{"formula": "Hf2ZrPtSe7Te", "sg": "No. 6", "xc": "r2SCAN+D3(BJ)", "E_form [eV per atom]": -1.16}
{"formula": "Cu4Ta3NbO12", "sg": "C2", "xc": "HSE06", "E_form [eV per atom]": -2.17}
{"formula": "Sn2TiS3Se3", "sg": "No. 156", "xc": "optB88-vdW", "E_form [eV per atom]": -0.68}
{"formula": "LaPtPdAu", "sg": "Pmmm", "xc": "HSE06", "remark": "doubtful: it includes the strain energy of another functional's geometry", "E_form [eV per atom]": -0.86}
{"formula": "lithium iron titanium oxide LiFeTi2O6", "sg": "No. 146", "xc": "r2SCAN", "remark": "not the ground state", "E_form [eV per atom]": -2.76}
{"formula": "Hf3N", "sg": "P6322", "xc": "r2SCAN", "E_form [eV per atom]": -1.05}
{"formula": "yttrium cobalt platinum carbide Y2CoPtC", "sg": "No. 123", "xc": "rSCAN", "E_form [eV per atom]": -0.74}
{"formula": "beryllium lead sulfide Be2PbS3", "sg": "No. 164", "xc": "PBEsol", "E_form [eV per atom]": -0.48}
{"formula": "intermetallic TiRuPtAl", "sg": "No. 216", "xc": "PBEsol", "E_form [eV per atom]": -0.85}
{"formula": "Na2Ga2S2TeSe", "sg": "No. 6", "xc": "PBEsol", "E_form [eV per atom]": -0.65}
{"formula": "titanium nickel tin", "sg": "No. 194", "xc": "r2SCAN", "E_form [eV per atom]": -0.39}
{"formula": "WTi2SiC4", "sg": "No. 156", "xc": "r2SCAN", "E_form [eV per atom]": -0.08}
{"formula": "NbPt2S2Se4", "sg": "No. 156", "xc": "HSE06+D3(BJ)", "remark": "doubtful: it includes the strain energy of another functional's geometry", "E_form [eV per atom]": -0.61}
{"formula": "barium titanium lead oxide Ba2TiPbO6", "sg": "No. 38", "xc": "SevenNet-l3i5 (machine-learned potential)", "E_form [eV per atom]": -2.39}
{"formula": "Mg3HgZn2S2Se4", "sg": "No. 1", "xc": "r2SCAN", "E_form [eV per atom]": -1.08}
{"formula": "intermetallic MgRuCuSn", "sg": "No. 216", "xc": "HSE06", "E_form [eV per atom]": -0.12}